Calculated properties

formula, symmetry, functional, V/N [Å³ per atom]
cubic Cs4SiI3, No. 217, SCAN, 54
trigonal Mn3Co2Ge5, No. 156, DFT (r2SCAN), 16
monoclinic Li2FeO3, No. 12, r²SCAN+U, 8
Cu2Mo2O5, P2/m, DFT (r2SCAN), 13